formula  symmetry  system  method  result
hexagonal HfB2  P6/mmm, no. 191  Mo_i diffusion  r²SCAN  magnetic moment of Mo (in the lowest state) 0 μB; relaxation volume (in the lowest state) 30.8 Å³; shortest Mo-B distance (in the lowest state) 1.96 Å; shortest Mo-Hf distance (in the lowest state) 2.47 Å
hexagonal TaB2  P6/mmm, no. 191  Mo_i diffusion  r²SCAN  magnetic moment of Mo (at the transition state) 0 μB; relaxation volume (at the transition state) 31.2 Å³; shortest Mo-B distance (at the transition state) 2.15 Å; shortest Mo-Ta distance (at the transition state) 2.53 Å